Computed values

Task: estimate the DFT (r2SCAN) result for a carbon interstitial defect (C_i) in Sc6N5 (C2/m).
Answer: binding energy of a single interstitial C atom 1.30 eV, relaxation volume of one C interstitial 1.9 Å^3 and difference in total cell magnetic moment (with minus without one interstitial C atom) 0.00 μB

Task: estimate the DFT (r2SCAN) result for interstitial C in Nb5Si3 (P63/mcm).
Answer: binding energy of a single interstitial C atom 2.91 eV, relaxation volume of one C interstitial 0.0 Å^3 and difference in total cell magnetic moment (with minus without one interstitial C atom) 0.00 μB

Task: estimate the DFT (r2SCAN) result for a carbon interstitial defect (C_i) in Al5Ti2Sc (I4/mmm).
Answer: binding energy of a single interstitial C atom 0.39 eV, relaxation volume of one C interstitial 5.9 Å^3 and difference in total cell magnetic moment (with minus without one interstitial C atom) 1.71 μB

Q: What does DFT (r2SCAN) give for interstitial C in YAl3N4 (Cm)?
A: The binding energy of a single interstitial C atom is -3.26 eV, the relaxation volume of one C interstitial is 10.2 Å^3 and the difference in total cell magnetic moment (with minus without one interstitial C atom) is 2 μB.